Mg diffusion along the Σ13 (320)[001] symmetric tilt grain boundary in fcc Cu
functional: RPBE
remark: the same calculation in r2SCAN missed its lab check
activation energy for migration of the Mg–vacancy pair on Cu sites along [001]: 1.08 eV
activation energy for migration of the Mg–vacancy pair on Cu sites along [2-30]: 1.38 eV
migration energy of the Mg interstitial or interstitialcy along [001]: 1.18 eV
migration energy of the Mg interstitial or interstitialcy along [2-30]: 1.75 eV